Calculations on a single Co adatom on the Al(111) surface whose outermost layer is one-quarter Si with transition-state theory on PBEsol (remark: not checked against measurements; the adatom is metastable, as it's lower once it enters or rearranges the surface; it's partly embedded in the top layer; the added element's arrangement is assumed; the prefactor is assumed, and may be tenfold off) yield a rate per path of hopping in the easiest direction (25 °C) of 2.5e-11 s⁻¹, a rate per path of hopping in the easiest direction (100 °C) of 1.6e-06 s⁻¹, a rate per path of hopping in the easiest direction (250 °C) of 0.51 s⁻¹ and a rate per path of hopping in the easiest direction (400 °C) of 610 s⁻¹. Calculations on an individual Ta atom on the (100) surface of Pd with transition-state theory on RPBE with PBEsol's prefactor (remark: the same calculation in r2SCAN+rVV10 missed its lab check on barriers; the adatom is metastable, as it's lower once it enters or rearranges the surface; the program warned about an electronic state; the slab's magnetism may be an artefact) yield a rate per path of hopping in the easiest direction (25 °C) of 8.3e-20 s⁻¹, a rate per path of hopping in the easiest direction (100 °C) of 1.8e-13 s⁻¹, a rate per path of hopping in the easiest direction (250 °C) of 3.2e-06 s⁻¹ and a rate per path of hopping in the easiest direction (400 °C) of 0.032 s⁻¹. With transition-state theory on RPBE with r²SCAN+rVV10's prefactor, we obtain for a single W adatom on Ag(111) under 1.5% of biaxial compression (remark: not checked against measurements; only a scale, as the barrier is under 3 kT) a rate per path of hopping in the easiest direction (25 °C) of 4e+11 s⁻¹, a rate per path of hopping in the easiest direction (100 °C) of 4.8e+11 s⁻¹, a rate per path of hopping in the easiest direction (250 °C) of 5.9e+11 s⁻¹ and a rate per path of hopping in the easiest direction (400 °C) of 6.7e+11 s⁻¹. With transition-state theory on RPBE with r²SCAN+rVV10's prefactor, we obtain for a single Au adatom on Mo(110) under 3% of biaxial tension (remark: not checked against measurements) a rate per path of hopping in the easiest direction (25 °C) of 1.5e+09 s⁻¹, a rate per path of hopping in the easiest direction (100 °C) of 5.4e+09 s⁻¹ and a rate per path of hopping in the easiest direction (250 °C) of 2.3e+10 s⁻¹. With transition-state theory on r²SCAN+rVV10 with PBEsol's prefactor, we obtain for an individual Al adatom on Rh(111) at +1.5% (tensile) in-plane biaxial strain (remark: not checked against measurements; the slab's magnetism may be an artefact) a rate per path of hopping in the easiest direction (25 °C) of 5.4e+08 s⁻¹, a rate per path of hopping in the easiest direction (100 °C) of 3.3e+09 s⁻¹, a rate per path of hopping in the easiest direction (250 °C) of 2.6e+10 s⁻¹ and a rate per path of hopping in the easiest direction (400 °C) of 8e+10 s⁻¹. With transition-state theory on PBEsol with r²SCAN+rVV10's prefactor, we obtain for an individual Al adatom on Cu(100) at +3% (tensile) in-plane biaxial strain (remark: not checked against measurements) a rate per path of hopping in the easiest direction (25 °C) of 620 s⁻¹, a rate per path of hopping in the easiest direction (100 °C) of 64000 s⁻¹, a rate per path of hopping in the easiest direction (250 °C) of 1.3e+07 s⁻¹ and a rate per path of hopping in the easiest direction (400 °C) of 2.4e+08 s⁻¹. Calculations on a lone In adatom on an octahedrally coordinated (1T) HfS2 monolayer with transition-state theory on r²SCAN+rVV10 (remark: this method missed its lab check on barriers; may depend on the cell and k-mesh) yield a rate per path of hopping in the easiest direction (25 °C) of 1.8e+10 s⁻¹ and a rate per path of hopping in the easiest direction (100 °C) of 4.1e+10 s⁻¹. With transition-state theory on RPBE with r²SCAN+rVV10's prefactor, we obtain for a single Zn adatom on Ir(100) (remark: the same calculation in r2SCAN+rVV10 missed its lab check on barriers) a rate per path of hopping in the easiest direction (25 °C) of 570 s⁻¹, a rate per path of hopping in the easiest direction (100 °C) of 55000 s⁻¹, a rate per path of hopping in the easiest direction (250 °C) of 1e+07 s⁻¹ and a rate per path of hopping in the easiest direction (400 °C) of 1.8e+08 s⁻¹. Calculations on isolated Ga_ad on θ-TaN(0001) (clean, Ta termination) with transition-state theory on rev-vdW-DF2 (remark: the same calculation in r2SCAN+rVV10 missed its lab check on barriers) yield a rate per path of hopping in the easiest direction (25 °C) of 1.2e+09 s⁻¹, a rate per path of hopping in the easiest direction (100 °C) of 5.6e+09 s⁻¹, a rate per path of hopping in the easiest direction (250 °C) of 3.4e+10 s⁻¹ and a rate per path of hopping in the easiest direction (400 °C) of 9e+10 s⁻¹. With transition-state theory on r²SCAN+rVV10, we obtain for a single O adatom on bare NiSi(010), in the setting Pnma, whose b is the shortest axis (remark: this method missed its lab check on barriers; a lower route may have been missed; probably depends on the cell's size; the thin slab distorts; the surface is metastable, as it has a lower form) a rate per path of hopping in the easiest direction (25 °C) of 2.1e-08 s⁻¹, a rate per path of hopping in the easiest direction (100 °C) of 0.00030 s⁻¹, a rate per path of hopping in the easiest direction (250 °C) of 16 s⁻¹ and a rate per path of hopping in the easiest direction (400 °C) of 6700 s⁻¹. With transition-state theory on RPBE with r²SCAN+rVV10's prefactor, we obtain for an individual V atom on the (111) surface of Pt (remark: the same calculation in r2SCAN+rVV10 missed its lab check on barriers; functionals disagree on its spin) a rate per path of hopping in the easiest direction (25 °C) of 1.3e+06 s⁻¹, a rate per path of hopping in the easiest direction (100 °C) of 2.6e+07 s⁻¹, a rate per path of hopping in the easiest direction (250 °C) of 7.4e+08 s⁻¹ and a rate per path of hopping in the easiest direction (400 °C) of 4.8e+09 s⁻¹. Calculations on a single Sn adatom on W(100) with transition-state theory on r²SCAN+rVV10 (remark: this method missed its lab check on barriers; the slab's magnetism may be an artefact) yield a rate per path of hopping in the easiest direction (25 °C) of 1.5e-09 s⁻¹, a rate per path of hopping in the easiest direction (100 °C) of 3.1e-05 s⁻¹, a rate per path of hopping in the easiest direction (250 °C) of 2.6 s⁻¹ and a rate per path of hopping in the easiest direction (400 °C) of 1400 s⁻¹. With transition-state theory on PBEsol with r²SCAN+rVV10's prefactor, we obtain for a single Al adatom on monolayer WS2 under 1.5% of biaxial tension (remark: the same calculation in r2SCAN+rVV10 missed its lab check on barriers) a rate per path of hopping in the easiest direction (25 °C) of 2.7e+09 s⁻¹, a rate per path of hopping in the easiest direction (100 °C) of 1.3e+10 s⁻¹, a rate per path of hopping in the easiest direction (250 °C) of 7.8e+10 s⁻¹ and a rate per path of hopping in the easiest direction (400 °C) of 2.1e+11 s⁻¹. With transition-state theory on PBEsol with r²SCAN+rVV10's prefactor, we obtain for a single O adatom on Au(100) (remark: the same calculation in r2SCAN+rVV10 missed its lab check on barriers; only a scale, as the barrier is under 3 kT) a rate per path of hopping in the easiest direction (25 °C) of 5.2e+11 s⁻¹, a rate per path of hopping in the easiest direction (100 °C) of 7.9e+11 s⁻¹, a rate per path of hopping in the easiest direction (250 °C) of 1.3e+12 s⁻¹ and a rate per path of hopping in the easiest direction (400 °C) of 1.7e+12 s⁻¹. Calculations on a single Au adatom on monolayer MoS2 under 1.5% of biaxial tension with transition-state theory on HSE06//r²SCAN+rVV10 (remark: the same calculation in r2SCAN+rVV10 missed its lab check on barriers; the prefactor is assumed, and may be tenfold off; only a scale, as the barrier is under 3 kT) yield a rate per path of hopping in the easiest direction (25 °C) of 3.8e+11 s⁻¹, a rate per path of hopping in the easiest direction (100 °C) of 8.3e+11 s⁻¹, a rate per path of hopping in the easiest direction (250 °C) of 2.2e+12 s⁻¹ and a rate per path of hopping in the easiest direction (400 °C) of 4.1e+12 s⁻¹. With transition-state theory on r²SCAN+rVV10, we obtain for a single Mn adatom on clean TaC(100) (remark: this method missed its lab check on barriers) a rate per path of hopping in the easiest direction (25 °C) of 6.2e+08 s⁻¹, a rate per path of hopping in the easiest direction (100 °C) of 2.6e+09 s⁻¹, a rate per path of hopping in the easiest direction (250 °C) of 1.3e+10 s⁻¹ and a rate per path of hopping in the easiest direction (400 °C) of 3.3e+10 s⁻¹.